Computed values

BaSr<sub>2</sub>Cl<sub>6</sub> (P-3m1, no. 164) by r²SCAN+rVV10 -> ΔE<sub>f</sub> -2.95 eV/atom
Pa<sub>2</sub>Mo<sub>2</sub>O<sub>11</sub> (Cmm2, no. 35) by r2SCAN meta-GGA -> ΔE<sub>f</sub> -2.90 eV/atom
LuAsS (I4/mmm, no. 139) by r2SCAN meta-GGA -> ΔE<sub>f</sub> -1.65 eV/atom
NaLiEr<sub>2</sub>Te<sub>4</sub> (R-3m, no. 166) by r2SCAN meta-GGA -> ΔE<sub>f</sub> -1.54 eV/atom
BeB<sub>2</sub>O<sub>4</sub> (C2/c, no. 15) by r²SCAN+rVV10 -> ΔE<sub>f</sub> -2.69 eV/atom
ordered Sr<sub>0.5</sub>Ca<sub>0.5</sub>F<sub>2</sub> (Pnma, no. 62) by r2SCAN meta-GGA -> ΔE<sub>f</sub> -4.19 eV/atom
YAl(BO3)2 (R-3) by DFT (PBE) -> ΔE<sub>f</sub> -2.90 eV/atom
Ca<sub>5</sub>Ru<sub>9</sub>Si<sub>4</sub> (R-3m, no. 166) by r2SCAN meta-GGA -> ΔE<sub>f</sub> -0.30 eV/atom
Sb<sub>2</sub>O<sub>5</sub> (antimony pentoxide) (Cc, no. 9) by DFT (PBEsol) -> ΔE<sub>f</sub> -1.18 eV/atom; vs experimental value: Sb2O5 (C2/c): formation enthalpy -1.45 eV/atom (298 K)
BaSrPdF<sub>6</sub> (Aea2, no. 41) by r2SCAN meta-GGA -> ΔE<sub>f</sub> -3.28 eV/atom
Mg2FeTcO6 (R3) by r²SCAN+U -> ΔE<sub>f</sub> -2.22 eV/atom
Na6(SO4)2ClF (Fm-3m) by r2SCAN meta-GGA -> ΔE<sub>f</sub> -2.10 eV/atom
KNaCoO<sub>3</sub> (P2<sub>1</sub>, no. 4) by HSE06 hybrid DFT -> ΔE<sub>f</sub> -1.32 eV/atom
TaRh<sub>2</sub>B<sub>2</sub> (P3<sub>1</sub>, no. 144), NM calculation by DFT (PBE) -> ΔE<sub>f</sub> -0.26 eV/atom
Tl3Mn2As2F13 (C2/m) by r²SCAN+U -> ΔE<sub>f</sub> -2.38 eV/atom
LiAl<sub>2</sub>SiBr<sub>11</sub> (P1, no. 1) by r2SCAN meta-GGA -> ΔE<sub>f</sub> -1.21 eV/atom